{"compound": "wolframite-type magnesium molybdate", "space_group": "#13", "system": "(010) facet", "method": "DFT (r2SCAN)", "surface energy [J m⁻²]": 0.58}
{"compound": "GeSi", "space_group": "#4", "system": "(21-2) facet", "method": "DFT (r2SCAN)", "remark": "may be polar", "surface energy [J m⁻²]": 1.40}
{"compound": "NiAs-type MgSe", "space_group": "P63/mmc", "system": "(11-24) surface", "method": "r2SCAN+rVV10", "surface energy [J m⁻²]": 0.74}
{"compound": "CaTi4SiN3", "space_group": "#129", "system": "(001) facet", "method": "DFT (r2SCAN)", "surface energy [J m⁻²]": 0.53}
{"compound": "Sr4Hf3O10", "space_group": "I4/mmm", "system": "(101) surface", "method": "DFT (r2SCAN)", "surface energy [J m⁻²]": 1.15}
{"compound": "AlVO3", "space_group": "#148", "system": "(01-12) facet", "method": "DFT (r2SCAN)", "surface energy [J m⁻²]": 1.50}
{"compound": "Hf3Sn", "space_group": "#194", "system": "(10-10) facet", "method": "DFT-PBEsol", "surface energy [J m⁻²]": 1.63}
{"compound": "NaCrF6", "space_group": "#148", "system": "(213) facet", "method": "r2SCAN+U", "surface energy [J m⁻²]": 0.18}
{"compound": "In4AsP3", "space_group": "I-42m", "system": "(101) surface", "method": "r2SCAN+rVV10", "surface energy [J m⁻²]": 1.00}
{"compound": "BeSi4Te", "space_group": "#156", "system": "(01-11) facet", "method": "r2SCAN+rVV10", "remark": "may be polar", "surface energy [J m⁻²]": 1.24}
{"compound": "Re3B4", "space_group": "#164", "system": "(10-10) facet", "method": "DFT (r2SCAN)", "surface energy [J m⁻²]": 3.46}
{"compound": "Sr2Ca2GeTe2", "space_group": "#43", "system": "(111) facet", "method": "r2SCAN+rVV10", "remark": "may be polar", "surface energy [J m⁻²]": 0.71}
{"compound": "TaNbRe2", "space_group": "#225", "system": "(211) facet", "method": "DFT (r2SCAN)", "surface energy [J m⁻²]": 3.51}
{"compound": "TaNbW2", "space_group": "#225", "system": "(331) facet", "method": "DFT (r2SCAN)", "surface energy [J m⁻²]": 3.22}
{"compound": "CaHf4O9", "space_group": "P-1", "system": "(20-1) surface", "method": "DFT (r2SCAN)", "surface energy [J m⁻²]": 1.10}
{"compound": "ramsdellite titanium(IV) oxide", "system": "(001) facet", "measured": "TiO2 (rutile, P42/mnm): mean surface energy = 2.2 J/m² (surface enthalpy)", "method": "DFT (r2SCAN)", "surface energy [J m⁻²]": 0.59}
{"compound": "Na3La8CuNb4O24", "space_group": "#2", "system": "(01-1) facet", "method": "DFT (r2SCAN)", "surface energy [J m⁻²]": 0.97}
{"compound": "YIn7Ge7O24(CO4)", "space_group": "#1", "system": "(-111) facet", "method": "DFT (r2SCAN)", "surface energy [J m⁻²]": 1.11}
{"compound": "La4LuON4", "space_group": "#12", "system": "(100) facet", "method": "r2SCAN+rVV10", "surface energy [J m⁻²]": 1.16}
{"compound": "Cs2ZrSnTe4", "space_group": "P2/m", "system": "(110) surface", "method": "r2SCAN+rVV10", "remark": "perhaps lowered by a distortion", "surface energy [J m⁻²]": 0.29}
{"compound": "barium carbodiimide", "space_group": "#166", "system": "(01-12) facet", "method": "r2SCAN+rVV10", "surface energy [J m⁻²]": 0.40}
{"compound": "NaCa2Mg8Rh4", "space_group": "#139", "system": "(111) facet", "method": "DFT (r2SCAN)", "surface energy [J m⁻²]": 0.93}
{"compound": "NaAlGeO4", "space_group": "#82", "system": "(123) facet", "method": "DFT (r2SCAN)", "remark": "perhaps lowered by a distortion", "surface energy [J m⁻²]": 1.26}
{"compound": "CsLaTe4", "space_group": "#125", "system": "(111) facet", "method": "r2SCAN+rVV10", "surface energy [J m⁻²]": 0.44}
{"compound": "Cs6PtGa4S10", "space_group": "#2", "system": "(12-1) facet", "method": "DFT (r2SCAN)", "surface energy [J m⁻²]": 0.23}
{"compound": "Pb4Pt3Sn5O24", "space_group": "#3", "system": "(101) facet", "method": "r2SCAN+rVV10", "remark": "may be polar", "surface energy [J m⁻²]": 1.58}
{"compound": "Zn2Ge3O8", "space_group": "#147", "system": "(0001) facet", "method": "DFT (r2SCAN)", "surface energy [J m⁻²]": 0.57}
{"compound": "Cd2Si3Se8", "space_group": "P-4", "system": "(100) surface", "method": "DFT (r2SCAN)", "surface energy [J m⁻²]": 0.63}
{"compound": "Zr3Sb", "space_group": "Cmcm", "system": "(010) surface", "method": "DFT (r2SCAN)", "surface energy [J m⁻²]": 1.29}
{"compound": "hafnium digermanide", "space_group": "#129", "system": "(001) facet", "method": "DFT (r2SCAN)", "surface energy [J m⁻²]": 0.72}
{"compound": "Ni2SnI6", "space_group": "R3m", "system": "(0001) surface", "method": "r2SCAN+rVV10", "remark": "may be polar", "surface energy [J m⁻²]": 0.24}
{"compound": "Sr5Pt9P7", "space_group": "#174", "system": "(21-31) facet", "method": "r2SCAN+rVV10", "surface energy [J m⁻²]": 1.01}